First-principles data

Compound  System  Functional  Remark  Result
a-SiO₂ slab with 4.1 surface OH per nm²  reaction O-H* + RuCp2 → O-Ru(C5H5)* + CpH (RuCp2 = bis(cyclopentadienyl)ruthenium) at a full inhibitor layer of trimethoxy(propyl)silane (bound by Si(nPr)(OMe)3 + H* → SiC5H13O2* + CH4O; 2.8 per nm²), 1.45 nm² surface unit cell, gas-phase pressure of 10 Pa  transition-state theory on optB88-vdW//r2SCAN+rVV10  not checked against measurements; from a constrained structure, not a true saddle; one patch of a glass that a learned potential made; the final products' energy is unknown; the slab has a lower form; with estimated vibrations  base-10 logarithm of the per-site net rate in s⁻¹ at 150 °C, assuming no competing reactions -58.7; base-10 logarithm of the per-site net rate in s⁻¹ at 250 °C, assuming no competing reactions -47.6; base-10 logarithm of the per-site net rate in s⁻¹ at 350 °C, assuming no competing reactions -40.1
surface-hydroxylated α-Al₂O₃(0001) with bridge-bonded OH at an areal density of 15.3 nm⁻²  band of the rock of CH3 bonded to N (the 3rd highest in wavenumber of 3 such; 2 modes per cell) at the reacting site after the step O-H* + SiMe2(NMe2)2 → O-SiMe2(NMe2)* + HNMe2, 1.4 nm² per periodic cell  DFT-PBEsol  such values missed their lab check in r2SCAN+rVV10; the product may have lower forms  intensity-weighted mean harmonic frequency 1054 cm-1
monolayer SnSe (SnS type)  at -1% biaxial strain, uniform polarization reversal at fixed lattice, s is the path length over all atoms  r2SCAN+rVV10  not checked against measurements  energy at reaction coordinate s = 0.09 Å with respect to the initial structure 6.6 meV per 4-atom cell; energy at reaction coordinate s = 0.17 Å with respect to the initial structure 23.0 meV per 4-atom cell; energy at reaction coordinate s = 0.27 Å with respect to the initial structure 44.4 meV per 4-atom cell; energy at reaction coordinate s = 0.37 Å with respect to the initial structure 51.6 meV per 4-atom cell; energy at reaction coordinate s = 0.45 Å with respect to the initial structure 51.0 meV per 4-atom cell
a-ZrSiO₄  reaction Si-O + H2O → Si-OH + H-O of one molecule with one Si-O bond, for one 1.64 Å Si–O bond chosen for a low-energy transition state, attacked Si bonded to 4 O, leaving O bonded to 1 Si and 2 Zr at 100° and 137° to that bond  PBE0-D3(BJ) on r2SCAN+rVV10 geometries  a learned potential made the glass  calculated Eg (Γ point, unreacted cell without the molecule) 6.17 eV; calculated cell bandgap at the Γ point with the molecule adjacent, prior to reaction 6.16 eV